Formula  Space group  Case  Theory  Result
monoclinic Ga₆AlN₂As₅  Cm  -3.6% [010] uniaxial strain, lateral dimensions fixed  HSE06  calculated minimum direct band gap 0.751 eV; strain energy 14.17 meV per atom; applied uniaxial stress (σ > 0 for tension) -6.799 GPa
CaZrO3  I4/mcm  -  HSE06  calculated minimum direct band gap 5.428 eV
K2LaReN4  I-4  -  r2SCAN  calculated minimum direct band gap 2.412 eV
orthorhombic BaLa₂O₄  Cmcm  ε_[100] = +1.5%, uniaxial  r2SCAN  calculated minimum direct band gap 3.140 eV